Simulation summary

BN (F-43m), B(i), charge 0, spin 1/2, about C2v symmetry, nucleus: B with 4 N at 1.52 to 1.57 Å, 4.51 Å from the atom with the most spin, mean of 4 alike | hybrid DFT (HSE06) (remark: in a test radical the isotropic part was over 25% off the all-electron value) | isotropic hyperfine parameter a for ¹¹B 5.22 MHz | axial part b of the boron-11 hyperfine tensor (where A∥ = a + 2b) 0.69 MHz